diamond cubic Si, Ni on a lattice site (NiSi), charge -2, spin 1, about C3v symmetry, nucleus: Si with 4 Si at 2.36 Å, 5.9 Å from the atom with the most spin, mean of 6 alike / HSE06 / atomic spin population (Voronoi partitioning) 0.022 electrons / integrated s spin density inside the atomic PAW sphere 0.003 electrons / p-orbital spin population in the atom's PAW sphere 0.008 electrons / integrated d spin density inside the atomic PAW sphere 0.001 electrons